First-principles data

BEEF-vdW predicts that HfZr7C4N in R3m (remark: doubtful: it includes the strain energy of another functional's geometry) has an energy of mixing from Hf8C4N and Zr8C4N in the R-3m structure of 0.232 meV/atom. r²SCAN predicts that monoclinic Zr$_2$Hf$_6$C$_4$N in C2/m, #12 has an energy of mixing from Hf8C4N and Zr8C4N in the R-3m structure of -0.898 meV/atom.